{"formula": "Zn2SnHfO6", "sg": "R3", "xc": "DFT-PBEsol", "calculated smallest direct gap [eV]": 2.637}